Calculations on a (112)-oriented surface of ScPt₆Zn in No. 123 with r2SCAN yield a r2SCAN-calculated energy of nondissociative adsorption of H₂O of -1.02 eV.